With r²SCAN, we obtain for NaGdPdO₃ (space group C2/m, #12) an electron effective mass along the b axis of 0.18 m_0 and an electron effective mass me* at 6° from a of 27 m_0.

With r2SCAN+rVV10, we obtain for Sr₄As₃ (space group I4̄3d, #220) an unscreened free-carrier plasma energy ħω_p of 1.67 eV, a first (lowest) plasmon energy of 11.44 eV, a solar energy absorption of an opaque layer of 72 %, a daylight transmission at 10 nm thickness of 86 % and an avg. Im ε_inter for λ from 800 to 2500 nm of 7.1.

Calculations on YbSnBr4 (space group P2/m) with HSE yield a calculated band gap of 2.2 eV.

With r2SCAN+rVV10, we obtain for CsLaCdBr6 (space group P-31c) an energy above the hull (EAH) of 84 meV atom⁻¹, an E_coh of 3.46 eV/atom and a crystal density of 3.90 g cm⁻³.

With r2SCAN with spin–orbit coupling, we obtain for alpha-lithium metagallate a valence-band spin splitting of 0.00 meV, an α (VB spin splitting) of 0.00 eV Å, a spin-orbit-induced spin splitting in the conduction band of 0.00 meV and a spin-splitting coefficient α for conduction electrons of 0.00 eV Å.

With r²SCAN, we obtain for Ba2Zn2SnSi (space group P-6m2) a G of 29.3 GPa, a modulus of elasticity in tension of 71.7 GPa, a lateral contraction ratio ν of 0.23, a crystal density of 5.20 g cm⁻³, a modulus of hydrostatic compression of 43.1 GPa and an AU of 0.09.

Calculations on YCrSe₃ (space group Pnma, #62) with r²SCAN yield a ΔE to next VB (same spin) of 0.25 eV.

Calculations on TlCa₂MnCl₈ (space group P2/m, #10) with r2SCAN+U+rVV10 yield a m*_DOS (electrons) of 5.0 m_0, an effective density of states for electrons at room temperature of 2.8e+20 cm⁻³, an energy difference from the first conduction band to the next with the same spin of 3.63 eV, an effective mass (holes) of 1.6 m_0, a hole density-of-states effective mass of 2.4 m_0 and an effective density of states in the valence band at room temperature of 9.3e+19 cm⁻³.

Calculations on V₂Mo₃Ru (space group I4₁/amd, #141) with r²SCAN yield an unscreened plasma frequency of 5.08 eV, an rms band velocity at the Fermi level of 4.78 ×10⁵ m/s, a product of electrical resistivity ρ and carrier mean free path λ of 10.0 ×10⁻¹⁶ Ω m², a lowest plasma frequency ωp of 5.06 eV, a maximum plasma energy ħω_p of 5.09 eV and a ρλ along the most favorable axis of 9.90 ×10⁻¹⁶ Ω m².

Calculations on Li₃AmP₂ (space group P3̄m1, #164) with r²SCAN yield a size of the spin moment per americium atom with spin-orbit interaction included of 5.85 μ_B.

Calculations on CoSe (cobalt monoselenide) (space group P3̄m1, #164) with r2SCAN+rVV10 yield a CBM effective mass of 2.40 m_0.

With r2SCAN+rVV10, we obtain for C₁₇H₁₄BrFO₂S (space group P1̄, #2) a CBM effective mass of 4.10 m_0.

With r²SCAN, we obtain for Ti₃Rh₂Pd₂ (space group C2/m, #12) a Vzz(Rh) of -7.71 ×10²¹ V/m², a ηQ(Rh) of 0.73, a Vzz(Pd) of 1.77 ×10²¹ V/m², a ηQ(Pd) of 0.60, a size of the Pd NMR quadrupolar coupling CQ of 28.3 MHz and a highest nuclear quadrupole resonance frequency of palladium of 7.99 MHz.

With r2SCAN+rVV10, we obtain for Ba₆Ag₂Zn (space group Fmmm, #69) a formation energy per atom of -0.2 eV/atom.

With r²SCAN, we obtain for Ba₂InGe₂ (space group P4/mbm, #127) an occupation n_4s per Ge atom of 1.6, an EF-referenced center of mass of the occupied Ge 4s partial DOS of -7.75 eV, an occupation n_4p per Ge atom of 3.3 and an EF-referenced center of mass of the occupied Ge 4p partial DOS of -1.70 eV.

With r2SCAN+rVV10, we obtain for Y2ScZrSb4 (space group P2/m) a real part of the dielectric function at 633 nm of 9.8 and an imaginary dielectric function ε2(633 nm) of 14.